Computed values

Task: estimate the rev-vdW-DF2 result for Hf(NMe2)4 adsorbed on bare tetragonal W2N(001), of the β-Mo2N type (coverage 0.68 per nm², intact) (remark: the surface is metastable, as it has a lower form).
Answer: shortest bond from adsorbate N to surface W 2.21 Å